With r2SCAN+rVV10, we obtain for an isolated Ni adatom on Cu(110) a nearest-neighbor Cu distance at the lowest-energy site of 2.31 Å, a h$_{ad}$ at the global-minimum site (zero at the clean surface's outermost atom) of 1.07 Å, a Bader charge at the most stable site of 0.00 e and an abs(m$_s$) of the adatom from Hirshfeld partitioning, lowest-energy adsorption site of 0.90 Bohr magnetons.